Calculated properties

* glassy Ga2O3, O atom (bonded to 3 Ga; 2.62 Å from the defect) at interstitial H (charge +1; as a hydroxyl; nearest metals Ga at 2.5 Å, Ga at 2.6 Å, Ga at 2.9 Å, Ga at 3.0 Å and Ga at 3.3 Å): LAK on r2SCAN geometries (remark: such values missed their lab check; a learned potential made the glass) C_Q (e²qQ/h) of ¹⁷O 5.09 MHz